DFT results

formula; symmetry; system; functional; remark; result
single antimony atom substituted into the titanium lattice 2.2 Å beneath the (0001) face; -; -; BEEF-vdW on rescaled rev-vdW-DF2 geometries; "the same calculation in rev-vdW-DF2 missed its lab check on pure metals; magnetic, but relaxed without spin"; ΔE_sub (Sb from SbH3(g) − 3/2 H2(g), Ti to Ti(s)) -2.14 eV
zinc-blende aluminum phosphide; F-43m, cubic; Si_i defect, defect charge of +2; HSE06; "its small supercell probably lowers the symmetry; rough, as an atom is too loosely held to be harmonic"; isotropic on-site force constant of Si 5.7 eV/Å²
silicon substituting for aluminum at the 180-degree domain wall on (21-30) in wurtzite AlN; -; IDB* kinked at intervals of 2½ cells, wall step carried by those kinks, +4% equibiaxial strain normal to P, charge +1, areal defect density on the wall of 1 per 83 Å²; r2SCAN on r2SCAN+rVV10 geometries; not checked against measurements; ΔE‡ for motion of the undefected domain wall, same area of wall 0.678 eV
CHC adsorbed on Mo(111); -; -; rev-vdW-DF2; -; "q_ads (Bader) -1.57 e; ΔΦ upon adsorption (1 adsorbate per 1.2 nm²) -0.02 eV; highest-frequency harmonic mode of the adsorbate 2543 1/cm"
alpha-Al2O3; R-3c; P on Al's site, net spin 0 μB at charge +2 and 1 μB at charge +1; HSE06; "one charge is never the lowest (negative U); from an extrapolated curve; such barriers missed their lab check, and real ones can be far lower"; "ΔEb for electron capture, q = +2 (classical, from potential energy curves along the configuration coordinate) 0.00 eV; ΔEb for e⁻ capture (Marcus), initial charge state +2 0.00 eV; Marcus hole-capture barrier, q = +1 0.47 eV"
InGaZnO4 (IGZO); P2/m, monoclinic; V_Ga defect, ordered cations, spin moment of 1 μB in the 0 charge state and 0 μB in the -1 charge state; HSE06; "one charge is never the lowest (negative U); the same atoms are lower as another defect"; "(0/1−) acceptor level above the valence band 1.87 eV; (0/1−) acceptor level below the conduction band 1.15 eV"
gas-phase fragmentation of precursor ion [ZnCl2(OH2)]⁻ (a loose complex) to product ion [ZnCl2]⁻ by neutral loss of H2O; -; -; ωB97M-V//ωB97X-D3(BJ); not checked against measurements; fragmentation energy at 0 K 0.45 eV
solid C14H36GeN8 (SMILES CN(C)C(=[N][Ge]([N]=C(N(C)C)N(C)C)([N](C)C)[N](C)C)N(C)C); -; molecular solid, P21/c, 4 f.u. per primitive cell; rev-vdW-DF2; -; "mean Ge–N bond distance 1.851 angstrom; closest intermolecular N···H contact 2.47 angstrom; closest intermolecular C···H contact 2.66 angstrom; intermolecular d_min(H···H) 2.14 angstrom"
reaction TaCp(CO)* → Ta(CO)* + (Cp)* on N-terminated ε-TaN(10-11); -; -; harmonic transition-state theory on RPBE//rev-vdW-DF2; no saddle, and the path may rise further; "log10 of the forward rate coefficient in s⁻¹ at 200 °C -8.1; log10 of the forward rate coefficient in s⁻¹ at 300 °C -4.5; log10 of the forward rate coefficient in s⁻¹ at 400 °C -1.9; lg(k_rev/s⁻¹) at 300 °C, site-normalised, unit coverages 13.1"
orthorhombic rhodium silicide; -; -; r2SCAN; not checked against measurements; "ballistic-limit conductance per cross-sectional area, current crossing the (111) plane 0.325 ×10¹⁵ S/m²; ⟨G/A⟩ in the ballistic limit, averaged over all plane normals 0.263 ×10¹⁵ S/m²"
initially clean amorphous HfO2 with 2.5 O atoms per nm² each replaced by 2 F; -; lateral cell area of 1.20 nm²; HSE06//r2SCAN+rVV10; "a rebuilt layer, which a real surface needn't reach; one patch of a glass that a learned potential made"; vacuum level offset between the modified and unmodified surfaces (modified minus unmodified), referenced to the bulk-like region of the slab 0.15 eV
amorphous Si3N4 with 4.3 NH2 and 4.3 NH per nm²; -; "C atom (in C9H10O2Ru; bonded to O and Ru) of reacted RuCpEt(CO)2 (inserted into a surface Si-N bond), coverage 0.86 per nm²"; r2SCAN+rVV10; "one small patch, and a learned potential made the glass; the surface is metastable, as it has a lower form; other products may be lower"; "interatomic distance between bonded C and O atoms 1.17 angstrom; interatomic distance between bonded C and Ru atoms 1.81 angstrom; perpendicular height above the outermost heavy atom of the adsorbate-free substrate 1.4 angstrom"